| Formula | Symmetry | System | Method | Remark | Result |
|---|---|---|---|---|---|
| (110)-oriented ZrCoNiZn surface | F-43m | 4.2-Å-thick slab | r2SCAN | - | average distance from each atom to its closest neighbor 2.393 angstrom; film thickness measured between the outermost atomic centers 2.360 angstrom; minimum interatomic distance 2.323 angstrom |
| Pt3TeS2Se3 | Cm | - | r²SCAN+D3(BJ) | - | ΔH_f -0.44 eV per atom |
| ordered Mg0.75Zn0.25O | C2/m | - | HSE06 | - | calculated largest energy gap near the Fermi level 4.169 eV; calculated HOMO-LUMO gap 4.169 eV |
| PtTe | - | (101) thin film, slab thickness of about 14 Å | PBEsol | - | unit-cell parameter a 3.938 angstrom; unit-cell edge length b 7.813 angstrom; average distance from each atom to its closest neighbor 2.556 angstrom; height difference Δz between the highest and lowest atoms 11.42 angstrom |
| Ta2Mo5C3N4 | P-6m2 | - | MS1 | - | D(E) averaged from about 0.4 eV below to about 0.4 eV above E_F 0.402 states/eV per atom |
| Ga4Te2SeS | - | neutral Ga vacancy (site 7 of 8) in a sheet, 32-atom cell | HSE06 | doubtful | calculated largest energy gap near the Fermi level 0.719 eV; total spin moment m_s of the cell 0.000 μB; largest local spin magnetic moment μ_spin 0.000 μB |
| CoMoP2 | P63/mmc | - | N12 | - | calculated band gap 0.00 eV |
| Y2SnN | P63/mmc | O substituting for N, 1 in 8 | r2SCAN | - | unit-cell parameter a 3.544 angstrom; unit-cell parameter c 15.24 angstrom; avg. dopant–NN distance (6 neighbors) 2.452 angstrom; volume change per atom -0.335 % |